Zr2PdAu3 (P4mm) / HSE / DOS within ~0.2 eV of E_F: 0.256 states/eV per atom / G_Hill: 63.30 GPa / aggregate Young's modulus Y (VRH): 168.3 GPa / elastic stiffness coefficient c11: 203.2 GPa / elastic stiffness coefficient c12: 159.7 GPa / elastic stiffness coefficient c13: 110.6 GPa
La4Cu3Ge (Pmm2), +1.6% biaxial strain in the (001) plane / MS-B86bl / DOS within ~0.2 eV of E_F: 1.068 states/eV per atom
YNiSi2 (Amm2) / vdW-DF3-opt1 / DOS within ~0.2 eV of E_F: 0.514 states/eV per atom / avg. Fermi velocity v_F: 3.529 10⁵ m/s
Co2PtPdSi2 (P4mm) / SCAN / DOS within ~0.2 eV of E_F: 0.682 states/eV per atom
LaRu2Ga2B (P4/mmm) / WC / DOS within ~0.2 eV of E_F: 0.283 states/eV per atom
hexagonal diamond Sn (P63/mmc) / vdW-DF2 / DOS within ~0.2 eV of E_F: 0.114 states/eV per atom
FePt2Rh (I-4m2), P = 4 GPa / r²SCAN+rVV10 / DOS within ~0.2 eV of E_F: 0.970 states/eV per atom / avg. Fermi velocity v_F: 2.935 10⁵ m/s / DOS spin polarization near E_F: 1.79 % / largest local spin magnetic moment μ_spin: 3.388 μ_B
Ru2AuAl3 (Cmmm) / HSE / DOS within ~0.2 eV of E_F: 0.126 states/eV per atom
LaPt4Zn (F-43m) / GGA-PBEsol / DOS within ~0.2 eV of E_F: 0.358 states/eV per atom / G_Hill: 47.02 GPa / aggregate Young's modulus Y (VRH): 129.6 GPa / elastic stiffness coefficient c11: 240.6 GPa / elastic stiffness coefficient c12: 145.3 GPa / elastic stiffness coefficient c44: 46.61 GPa
HfRu2B2 (I4/mmm), P = 4 GPa / LDA / DOS within ~0.2 eV of E_F: 0.579 states/eV per atom
Ni2AuIn (P4/mmm) / LDA (remark: doubtful: the average over energy may be far from the value at the Fermi level itself, and can even change the other way) / DOS within ~0.2 eV of E_F: 0.304 states/eV per atom
Sc2SbTe (P4/mmm) / GGA-PBEsol / DOS within ~0.2 eV of E_F: 0.487 states/eV per atom / avg. Fermi velocity v_F: 5.445 10⁵ m/s / G_Hill: 39.38 GPa / aggregate Young's modulus Y (VRH): 99.90 GPa / elastic stiffness coefficient c11: 119.5 GPa / elastic stiffness coefficient c12: 74.70 GPa
TiAu3 (Pm-3m) / GGA-PBEsol / DOS within ~0.2 eV of E_F: 1.475 states/eV per atom / avg. Fermi velocity v_F: 2.265 10⁵ m/s / DOS spin polarization near E_F: 54.35 % / largest local spin magnetic moment μ_spin: 1.087 μ_B
RuCoAl (Cmcm), ε_biax = -0.8% in the (001) plane / HSE / DOS within ~0.2 eV of E_F: 0.299 states/eV per atom / DOS spin polarization near E_F: -15.57 % / largest local spin magnetic moment μ_spin: 2.285 μ_B / elastic strain energy: 2.093 meV/atom / mean biaxial stress (tension positive): -3.168 GPa
MoAl (Pmma) / HISS / DOS within ~0.2 eV of E_F: 0.476 states/eV per atom / avg. Fermi velocity v_F: 5.359 10⁵ m/s
Mg4ZrAg (P4/mmm) / SCAN / DOS within ~0.2 eV of E_F: 0.501 states/eV per atom
YCu2GeAs (I4mm) / SG4 / DOS within ~0.2 eV of E_F: 0.479 states/eV per atom
marcasite iron ditelluride, P = 1.5 GPa / GGA-PBEsol / DOS within ~0.2 eV of E_F: 0.122 states/eV per atom / G_Hill: 84.26 GPa / aggregate Young's modulus Y (VRH): 204.3 GPa / Poisson's ratio ν_H in the Hill approximation: 0.212 / v_L (polycrystal): 5.190 km s⁻¹ / polycrystalline transverse sound velocity: 3.137 km s⁻¹
VCo (P2_1/m) / GGA-PBEsol / DOS within ~0.2 eV of E_F: 0.981 states/eV per atom / avg. Fermi velocity v_F: 2.816 10⁵ m/s
MgScCu2 (P6_3/mmc) / r²SCAN / DOS within ~0.2 eV of E_F: 0.699 states/eV per atom / G_Hill: 34.33 GPa / aggregate Young's modulus Y (VRH): 90.97 GPa / elastic stiffness coefficient c11: 131.5 GPa / elastic stiffness coefficient c12: 65.35 GPa / elastic stiffness coefficient c13: 57.94 GPa
ZrPtSe2Te2 (P3m1), +1.5% uniaxial strain along [11-20] / r²SCAN / DOS within ~0.2 eV of E_F: 0.163 states/eV per atom
Hf4RhZn (P4/mmm), ε_biax = +3% in the (001) plane / WC / DOS within ~0.2 eV of E_F: 0.642 states/eV per atom
RuSi (ruthenium monosilicide) (P2_1/c), at the lattice parameters of CoSi / r²SCAN / DOS within ~0.2 eV of E_F: 0.364 states/eV per atom
ZrNbMo4 (P-3m1) / r²SCAN / DOS within ~0.2 eV of E_F: 0.659 states/eV per atom
Pd5Sn (C2/m), ε_biax = +1.5% in the (010) plane / HSE / DOS within ~0.2 eV of E_F: 0.375 states/eV per atom / elastic strain energy: 2.677 meV/atom / mean biaxial stress (tension positive): 1.643 GPa
HfRuGa5 (P4/mmm) / r²SCAN+rVV10 / DOS within ~0.2 eV of E_F: 0.331 states/eV per atom
Sc2ZrZnN (P4/mmm) / r²SCAN / DOS within ~0.2 eV of E_F: 0.373 states/eV per atom / isotropically averaged Drude plasma energy: 3.191 eV / unscreened plasma energy in the basal plane: 2.735 eV / c-axis Drude plasma frequency: 3.948 eV / directionally averaged resistivity–mean free path product: 20.48 10⁻¹⁶ Ω m² / basal-plane ρλ: 25.91 10⁻¹⁶ Ω m²
Ba2Zn4AlGaPb2 (Amm2) / r²SCAN (remark: doubtful) / DOS within ~0.2 eV of E_F: 0.367 states/eV per atom
NbWCN (Pm) / mTASK / DOS within ~0.2 eV of E_F: 0.088 states/eV per atom
CoAsTe (Pmn2_1) / GGA-PBEsol / DOS within ~0.2 eV of E_F: 0.311 states/eV per atom / G_Hill: 79.66 GPa / aggregate Young's modulus Y (VRH): 197.0 GPa / Poisson's ratio ν_H in the Hill approximation: 0.237 / v_L (polycrystal): 5.344 km s⁻¹ / polycrystalline transverse sound velocity: 3.139 km s⁻¹
LaIrGe (I4_1md) / r²SCAN / DOS within ~0.2 eV of E_F: 0.441 states/eV per atom / isotropically averaged Drude plasma energy: 2.256 eV / unscreened plasma energy in the basal plane: 2.243 eV / c-axis Drude plasma frequency: 2.282 eV / directionally averaged resistivity–mean free path product: 38.88 10⁻¹⁶ Ω m² / basal-plane ρλ: 35.20 10⁻¹⁶ Ω m²
TiRu2In (Fm-3m) / LDA / DOS within ~0.2 eV of E_F: 1.039 states/eV per atom / avg. Fermi velocity v_F: 2.747 10⁵ m/s / G_Hill: 76.78 GPa / aggregate Young's modulus Y (VRH): 207.3 GPa / elastic stiffness coefficient c11: 306.1 GPa / elastic stiffness coefficient c12: 192.2 GPa